Computed values

rev-vdW-DF2 run on heterobilayer of SnSSe over GaSe, AbbA BcA stacked, with the SnSSe layer's S, Sn and Se planes in that order going up, stacking written from the bottom layer up, anion sites capitalized, lattice mismatch fully accommodated by strain (remark: not checked against measurements; sensitive to the choice of valence shells) finished: d_int (distance between the layers' facing atomic planes) = 3.025 Å
LDA run on parallel bilayer of GaSe-type InS in AbbA BccB stacking, stacking written from the bottom layer up, anion sites capitalized (remark: not checked against measurements) finished: d_int (distance between the layers' facing atomic planes) = 2.800 Å, potential step ΔV (upper minus lower vacuum) = 5.7 mV, interlayer C-mode frequency (rigid-layer approximation) = 16.5 1/cm, wavenumber of the rigid-layer breathing mode = 27.6 1/cm, atom-averaged electrostatic potential of the upper layer minus that of the lower layer = 4.9 mV
r2SCAN+rVV10 run on a bilayer of PtSSe (S-Pt-Se from the bottom) on SnS2 in AbC AcB stacking, sites lettered from the bottom, anions in capitals, strained to a common lattice (remark: not checked against measurements) finished: d_int (distance between the layers' facing atomic planes) = 3.008 Å, potential step ΔV (upper minus lower vacuum) = 690.0 mV, interlayer C-mode frequency (rigid-layer approximation) = 16.8 1/cm, wavenumber of the rigid-layer breathing mode = 30.6 1/cm, net number of electrons transferred per unit area from the lower layer to the upper layer = 0.59 ×10¹² cm⁻²
r2SCAN+rVV10 run on antiparallel GaSe-type AlSe/HfSe2 heterobilayer (AlSe on top) in AbC/AccA stacking, stacking written from the bottom layer up, anion sites capitalized, lattice mismatch fully accommodated by strain (remark: not checked against measurements) finished: d_int (distance between the layers' facing atomic planes) = 3.251 Å, potential step ΔV (upper minus lower vacuum) = 74.7 mV, interlayer C-mode frequency (rigid-layer approximation) = 14.2 1/cm, wavenumber of the rigid-layer breathing mode = 28.5 1/cm, net number of electrons transferred per unit area from the lower layer to the upper layer = -1.76 ×10¹² cm⁻²